Calculated properties

crystal  space group  system  method  minimum Ge–Ge distance at maximum stress among atoms that are neighbors in the unstrained crystal [Å]  maximum Ge-Ge distance at maximum stress among pairs that are neighbors at zero strain [Å]
Ge  Fd-3m, cubic  under [211] uniaxial tensile stress  r2SCAN  2.47  2.83